Simulation summary

At the rev-vdW-DF2 level, chalcopyrite copper gallium disulfide shows a heat of formation of -0.68 eV per atom.
At the mBEEF level, NaGaIn2I6 (R-3) shows a heat of formation of -0.68 eV per atom.